reaction Co(iPr-dad)2* → Co(iPr-dad)* + iPr-dad* on Co/Si-terminated CoSi(100) precovered with 15.4 Si per nm², 1.56 nm² cell, iPr-dad: 1,4-diisopropyl-1,4-diazabutadiene | optB88-vdW//rev-vdW-DF2 (remark: the same calculation in rev-vdW-DF2 missed its lab check on clean surfaces' barriers; the barrier may be far too high, as the path may not begin at the reactant's lowest pose; the surface itself rearranges; the layer is metastable; only an estimate, as no saddle converged) | apparent activation barrier, referenced to the gas-phase reactant: -2.13 eV
interstitial H close to the a-SiO<sub>2</sub>/(010)-oriented β-Ga<sub>2</sub>O<sub>3</sub> interface, 5.3 Å into the β-Ga2O3 from interface 2, bonded to 1 O at charge +1, bonded to 1 O at charge -1, Fermi level at the VBM of β-Ga2O3, against H2 molecules | DFT-r2SCAN (remark: one site in one model; not checked against measurements) | defect formation energy E<sub>f</sub> for q = +1: -2.08 eV
NiAl [Pm-3m, #221], Y<sub>Al</sub> center, rich limits set by the pure elements or spontaneous vacancies, ignoring other compounds | optB86b-vdW on r2SCAN geometries (remark: not checked against measurements) | solution energy of Y under Ni-rich conditions, relative to bulk Y: 0.52 eV | solution energy of Y under Al-rich conditions, relative to bulk Y: 1.59 eV
otherwise H-passivated Si(110) surface, reaction BH3(g) → BH2* + H* (dissociative adsorption) at two top atoms that face each other across a trough (bare Si and bare Si), 1.25 nm² cell | RPBE//r2SCAN+rVV10 (remark: not checked against measurements) | reaction energy relative to the separated reactants: -1.80 eV
bixbyite In2O3 [Ia-3], vanadium (V, which isn't a vacancy) on In's site, charge +1, spin 1/2, on the In site with 6 O at a mean 2.19 Å, about C2 symmetry, nucleus: In with 6 O at 2.11 to 2.38 Å, 3.39 Å from the atom with the most spin, mean of 2 alike | DD-PBE0 on HSE06 geometries (remark: the isotropic part lacks core polarization) | indium-115 isotropic HFC constant: 23.6 MHz | axial component of the ¹¹⁵In hyperfine tensor, (A∥ − a<sub>iso</sub>)/2: 0.54 MHz
vapor-phase conversion of WH<sub>2</sub>Cl<sub>3</sub> and BH<sub>3</sub> into WH<sub>3</sub>Cl<sub>2</sub> and BH<sub>2</sub>Cl by exchange of ligands | PBE0-D3(BJ)//ωB97X-D3(BJ) (remark: not checked against measurements; a structure keeps a stray imaginary mode; strong spin-orbit coupling is left out) | heat of reaction ΔH at 298 K: 4.7 kJ/mol
a-InGaZnO (In:Ga:Zn = 4:2:3), O atom (bonded to 2 In and 1 Zn; 3.05 Å from the defect) at an O vacancy (charge +2; the missing O was bonded to 4 In; nearest metals In at 2.3 Å, In at 2.5 Å, In at 2.6 Å, Zn at 3.2 Å and In at 3.4 Å) | LAK on r2SCAN geometries (remark: such values missed their lab check; a learned potential made the glass) | C_Q(¹⁷O): -4.04 MHz
extra H atom at an interstitial site near the amorphous Y<sub>2</sub>O<sub>3</sub>/amorphous SiO<sub>2</sub> interface, 3.9 Å into the amorphous SiO2 from interface 1, bonded to 1 O at charge +1, bonded to 1 Si at charge -1, Fermi level at the VBM of amorphous Y2O3, against H2 molecules | HISS (remark: one site in one model; not checked against measurements) | defect formation energy E<sub>f</sub> for q = +1: -1.99 eV | defect formation energy E<sub>f</sub> for q = 0: 2.27 eV
CH<sub>2</sub>CC* → CHCC* + H* over the clean Al-terminated D023-ZrAl<sub>3</sub>(110) surface | harmonic transition-state theory on RPBE//rev-vdW-DF2 | log10(k<sub>f</sub>/s⁻¹) at 200 °C: 0.6 | log10(k<sub>f</sub>/s⁻¹) at 300 °C: 2.8 | log10(k<sub>f</sub>/s⁻¹) at 400 °C: 4.4
MgO [Fm-3m, #225], Ag<sub>Mg</sub> center, charge +1, spin 1, about Oh symmetry, nucleus: Mg with 6 O at 2.06 to 2.11 Å, 4.25 Å from the atom with the most spin, mean of 6 alike | DD-PBE0 on HSE06 geometries (remark: the isotropic part lacks core polarization) | ²⁵Mg Fermi contact term a<sub>iso</sub>: -0.79 MHz | ²⁵Mg axial hyperfine parameter b (A∥ = a + 2b): -0.27 MHz
cubic Y<sub>2</sub>O<sub>3</sub>, Ca interstitial migration, path: the lowest for long-range travel, charge +2 | DFT-r2SCAN (remark: not checked against measurements) | migration barrier: 1.65 eV | pressure derivative of the migration barrier, dE_m/dP: 5.6 Å3 | strain derivative of the migration barrier for biaxial strain in the (001) plane (tensile positive), minimum over orientations: -183 meV/% | strain derivative of the migration barrier for biaxial strain in the (001) plane (tensile positive), maximum over orientations: 32 meV/% | min. dE_m/dε over orientations (uniaxial stress ∥ [110], tensile ε > 0): -154 meV/% | largest (most positive) strain coefficient of the migration energy among orientations, under uniaxial tension along [110]: 55 meV/%
F/Ru(10-10) with 26.2 F atoms nm⁻² adsorbed on the originally clean surface, removal of one surface atom as RuF2(g), 0.92 nm² cell | r2SCAN+rVV10 (remark: not checked against measurements; a rebuilt layer, which a real surface needn't reach; an upper bound; its electronic state is in doubt) | energy of removal at the most favourable site found, using surface ligands where any are needed: 3.48 eV
bare CoSi2(111), ending in a Si-Co-Si trilayer, F atom (bonded to Mo; 3.7 Å above the adsorbate-free surface's top heavy atom; one of 2 alike) of intact adsorbed MoF6, coverage 0.91 per nm² | r2SCAN on r2SCAN+rVV10 geometries (remark: partly dissociated, with a bond stretched by over 18%; at best metastable, as a reacted form is lower) | ground-state QTAIM charge of F: -0.58 e | Bader charge on core-ionised F, counting the hole's positive charge: 0.03 e | gain in QTAIM electron population of the adsorbate due to the core hole (exaggerates the charge transfer): 0.85
antipolar orthorhombic (Pbca) Hf0.75Zr0.25O2 with Ge on 6.25% of the cation sites, stress-free, one quasi-random Hf23Zr7Ge2O64 cell | HSE06 on r2SCAN+rVV10 geometries (remark: not checked against measurements) | energy referenced to the polar Pca21 structure: 18.4 meV per formula unit
α-cristobalite SiO<sub>2</sub>(101) surface with 4.9 single silanol groups per nm², band of the Si-O stretch of OH bonded to Si (mixed with the motion of the slab's own bonds; bend of OH bonded to Si; the higher in wavenumber of 2 such; 2 modes per cell) at the reacting site before the step O-MoCl4* + N2H4 → O-MoCl3(NHNH2)* + HCl (earlier: MoCl5 binds at O-H and loses Cl as HCl), 1.6 nm² cell | rev-vdW-DF2 (remark: not checked against measurements) | infrared intensity I<sub>⊥</sub> (per cell, field perpendicular to the surface plane): 12 km/mol
the reaction IrCp(CO)2* → Ir(CO)2* + (Cp)* on Ir(100) | rev-vdW-DF2 (remark: this method puts whole depositions too far uphill; an adsorbate's ring lies on the surface, and has nearly left its metal) | reaction energy for separately adsorbed reactants and products: -0.64 eV
C-doped InSb (F-43m, 2.3×10²⁰ cm⁻³, 1.56% of Sb sites substituted), periodic array of neutral dopants, at the undoped r2SCAN+rVV10 lattice, no spin-orbit coupling | DFT-r2SCAN (remark: the same calculation in HSE06 missed its lab check) | hole optical effective mass: 0.373 m0 | bare free-carrier plasmon energy: 0.913 eV
H-terminated Si<sub>0.5</sub>Ge<sub>0.5</sub>(100)-(2×1), one H per dimer atom, with added O at 3.3 nm⁻², recoil ejection of SiO2 from the surface, kick along the outward normal to the group SiO2 as a whole with ligands that it shared with its neighbours, which has 1 Si-Ge, 1 Si-O and 2 O-Si bonds to the surface and whose Si lies 2.69 Å below the highest atom, 1.22 nm² cell at 0 K, one trajectory after a recoil of 16.15 eV, the departing fragment being the kicked atoms with any ligands that hung on them, less any that have broken away | r2SCAN molecular dynamics | perpendicular kinetic energy of the ejecting fragment, t = 83.02 fs: 2.37 eV | perpendicular kinetic energy of the ejecting fragment, t = 100.85 fs: 2.18 eV | perpendicular kinetic energy of the ejecting fragment, t = 123.35 fs: 1.15 eV | perpendicular kinetic energy of the ejecting fragment, t = 157.85 fs: 0.40 eV
F/Au(111) with 3.4 F atoms nm⁻² adsorbed on the originally clean surface, removal of one surface atom as AuF(g), 0.87 nm² cell | r2SCAN+rVV10 (remark: not checked against measurements; an upper bound) | energy of removal at the most favourable site found, using surface ligands where any are needed: 4.06 eV
wurtzite AlN [P6<sub>3</sub>mc, #186], C<sub>i</sub> center, charge +1, Cs symmetry, atom: the defect's C, with 1 N and 2 Al as neighbours | DFT-r2SCAN | largest principal self-force constant with all other atoms frozen: 74.2 eV/Å² | second-largest eigenvalue of the single-atom Hessian (all other atoms frozen): 20.2 eV/Å² | minimum principal value of the onsite force-constant tensor Φ<sub>ii</sub> (all other atoms clamped): 7.31 eV/Å²
a-InGaZnO (In:Ga:Zn = 1:2:1), In atom (bonded to 5 O at 2.06 to 2.24 Å), defect-free, quenched sample 5 | HSE06 on r2SCAN geometries (remark: such values missed their lab check, which had only other elements; a learned potential made the glass) | ¹¹⁵In NMR quadrupolar coupling parameter C_Q: -260 MHz
polar orthorhombic (Pca21) Hf0.5Zr0.5O2 with Ca on 6.25% of the cation sites and compensating vacancies on 3.12% of the O sites, (111) film at -2% biaxial strain, one quasi-random Hf15Zr15Ca2O62 cell, uniform polarization reversal with the polar and spacer layers swapping roles | DFT (LDA) (remark: not checked against measurements) | polarization switching barrier: 62.6 meV per formula unit | ΔE(reversed − initial), same dopant site occupancy: 56.6 meV per formula unit | switched charge density along c divided by two (P<sub>s</sub>): 51.3 μC/cm2
step Ti(CH<sub>3</sub>CH(CH<sub>3</sub>)O)* → Ti* + CH<sub>3</sub>CH(CH<sub>3</sub>)O* on the Si/Ti-terminated Ti<sub>5</sub>Si<sub>3</sub>(0001) surface | harmonic transition-state theory on r2SCAN+rVV10//rev-vdW-DF2 (remark: the same calculation in rev-vdW-DF2 missed its lab check on barriers; run without spin, with rev-vdW-DF2's change with spin added; the program warned about an electronic state) | log10(k<sub>f</sub>/s⁻¹) at 200 °C: 4.8 | log10(k<sub>f</sub>/s⁻¹) at 300 °C: 6.1 | log10(k<sub>f</sub>/s⁻¹) at 400 °C: 7.1 | log10 of the site-normalized backward rate constant in s⁻¹ at unit coverages, 300 °C: 2.0
amorphous GaZnO_x (Ga/Zn = 2/1), O atom (bonded to 2 Ga and 1 Zn; 3.54 Å from the defect) at interstitial H (charge +1; as a hydroxyl; nearest metals Ga at 2.3 Å, Zn at 2.5 Å, Zn at 2.5 Å, Ga at 2.9 Å and Ga at 3.1 Å) | HSE06 on r2SCAN geometries (remark: such values missed their lab check; a learned potential made the glass) | C_Q(¹⁷O): 5.40 MHz
zinc-blende GaAs [F-43m, #216], Pt<sub>i</sub> center, charge +1, spin 1/2, about C1 symmetry, nucleus: As with 4 Ga at 2.45 to 2.46 Å, 3.77 Å from the atom with the most spin | DFT-HSE06 (remark: the isotropic part lacks core polarization; in a test radical the isotropic part was over 25% off the all-electron value) | ⁷⁵As A-tensor principal value closest to zero: 16.9 MHz | intermediate-magnitude principal value of the ⁷⁵As hyperfine tensor: 17.5 MHz | principal HFCC A(⁷⁵As), greatest in magnitude: 36.1 MHz
amorphous GaZnO_x (Ga/Zn = 1/5), O atom (bonded to 1 Ga and 3 Zn; 3.23 Å from the defect) at an O vacancy holding two H (charge 0; as two H on metals; the missing O was bonded to 1 Ga and 3 Zn; nearest metals Ga at 1.6 Å, Zn at 2.1 Å, Zn at 2.2 Å, Zn at 3.0 Å and Zn at 3.5 Å) | DFT-r2SCAN (remark: not checked against measurements; a learned potential made the glass; includes a lasting rearrangement of the glass; with the core hole its sign may differ) | O 1s BE shift (initial state only) vs. mean O BE of the defect-free film: 0.46 eV | O 1s BE shift (initial state only, same atom, defective minus pristine): -0.03 eV
Si at the Σ9 (114)[1-10] symmetric tilt grain boundary in fcc Rh, substituting for Rh, 0.82 solute atoms per nm² | LAK + Landauer transport (remark: the same calculation in r2SCAN missed its lab check on pure metals' clean boundaries; may not be converged) | excess specific resistance relative to the clean boundary: 0.014 fΩ m² | specific resistance (resistance × area): 0.413 fΩ m² | 1 − T̄ (T̄ = mean electron transmission probability): 49.7 % | area-normalised Landauer conductance, G/A: 1.204 ×10¹⁵ S/m²
zinc-blende SiC, In<sub>C</sub> center, charge +1, 2 unpaired electrons | DFT-HSE06 (remark: rough, as its electronic state depends on the k-points) | d<sub>NN</sub>(In–Si): 2.31 Å | In–Si stretching force constant for the nearest Si atom: 14.1 eV/Å² | In–Si distance (2nd to 4th nearest Si atoms): 2.31 Å | radial force constant k<sub>r</sub> between In and each of the 2nd to 4th closest neighbouring Si atoms: 13.3 eV/Å²
W [Im-3m], step along [01-1] (that of faces tilted towards (111)) on the (211) surface, unreconstructed, one layer high, from the vicinal (433) surface with terraces 6.4 Å wide | LDA on rescaled PBEsol geometries (remark: the same calculation in r2SCAN+rVV10 missed its lab check; not converged with the slab's thickness or the k-mesh; depends on the convention for the terraces' area, here their perpendicular projection) | step formation energy E<sub>step</sub> per unit cell along the step: 385 meV | step formation energy β per unit length: 86.7 meV/Å
parallel WSi<sub>2</sub>N<sub>4</sub> bilayer with the top layer sliding from AbBcBbA BcCaCcB to AbBcBbA CaAbAaC stacking, at +2% biaxial strain, sites lettered from the bottom, anions in capitals | rev-vdW-DF2 (remark: the same calculation in r2SCAN+rVV10 missed its lab check) | domain wall (DW) width (shear type, Frenkel-Kontorova estimate): 6.88 nm
*Mo(PF<sub>3</sub>)<sub>2</sub> → *Mo(PF<sub>3</sub>) + *PF<sub>3</sub> on the Si-terminated (110) facet of Mo<sub>5</sub>Si<sub>3</sub> | harmonic transition-state theory on optB88-vdW//rev-vdW-DF2 (remark: the same calculation in rev-vdW-DF2 missed its lab check on barriers; a ligand is bound by another atom than usual; an earlier saddle may be higher) | log10 of the site-normalized backward rate constant in s⁻¹ at unit coverages, 300 °C: 1.3
hydroxylated anatase TiO2(001), with 4.7 terminal OH per nm², O atom (in ClHOTi; bonded to H and Ti; accepting an H bond from O, donating an H bond to O) of the adsorbed product of the step (O)2TiCl2* + H2O → (O)2TiCl(OH)* + HCl (earlier: TiCl4 binds at O-H and loses Cl as HCl, then the grafted group loses Cl as HCl to another O-H), coverage 0.78 per nm² | HSE06 ΔSCF on r2SCAN+rVV10 geometries (remark: not checked against measurements; the real surface's full reconstruction is left out; the product may have lower forms) | XPS chemical shift of O 1s vs. O bonded to 2 H in H<sub>2</sub>O(g): -3.02 eV